With r2SCAN+U, with Eu²⁺ and U = 5 eV, we obtain for Eu(HF2)F in P4/nmm a band gap with the 4f electrons by r2SCAN+U of 2.77 eV.
Calculations on europium orthosilicate in C2/m with r2SCAN+U, with Eu²⁺ and U = 5 eV yield a band gap with the 4f electrons by r2SCAN+U of 2.23 eV.
With r2SCAN+U, with Eu²⁺ and U = 5 eV, we obtain for Eu4Sb2O in I4/mmm (U: 5, valence: 2) a band gap with the 4f electrons by r2SCAN+U of 0.06 eV.
Calculations on Ba2EuO3 in R-3m with r2SCAN+U, with Eu²⁺ and U = 5 eV yield a band gap with the 4f electrons by r2SCAN+U of 0.62 eV.
Calculations on Eu(OH)2 in P-3m1 with r2SCAN+U, with Eu²⁺ and U = 5 eV yield a band gap with the 4f electrons by r2SCAN+U of 1.17 eV.
With r2SCAN+U, with Eu²⁺ and U = 5 eV, we obtain for EuAs2O4 in C2/m a band gap with the 4f electrons by r2SCAN+U of 1.67 eV.
With r2SCAN+U, with Eu²⁺ and U = 5 eV, we obtain for α-europium(II) metaborate a band gap with the 4f electrons by r2SCAN+U of 2.54 eV.
With r2SCAN+U, with Eu²⁺ and U = 5 eV, we obtain for EuAuAs in P6_3/mmc a band gap with the 4f electrons by r2SCAN+U of 0.00 eV.
Calculations on EuBPO5 in P3121 with r2SCAN+U, with Eu²⁺ and U = 5 eV yield a band gap with the 4f electrons by r2SCAN+U of 3.88 eV.
With r2SCAN+U, with Eu²⁺ and U = 5 eV, we obtain for EuIrGa2 in Cmcm a band gap with the 4f electrons by r2SCAN+U of 0.00 eV.
Calculations on Eu(NH2)2 in I41/amd with r2SCAN+U, with Eu²⁺ and U = 5 eV yield a band gap with the 4f electrons by r2SCAN+U of 0.88 eV.
With r2SCAN+U, with Eu²⁺ and U = 5 eV, we obtain for EuSiO2(OH)2 in C2 a band gap with the 4f electrons by r2SCAN+U of 2.91 eV.
Calculations on europium(II) sulfate in I4_1/amd with r2SCAN+U, with Eu²⁺ and U = 5 eV yield a band gap with the 4f electrons by r2SCAN+U of 3.55 eV.